| Compound | Space group | Method | Density [g/cm³] | Energy above competing phases [meV/atom] | Cohesive energy [eV/atom] | States at Fermi level [per eV per atom] |
|---|---|---|---|---|---|---|
| tetragonal Fe2CoAl5 | #123 | r2SCAN | 5.16 | 39 | 4.29 | 0.24 |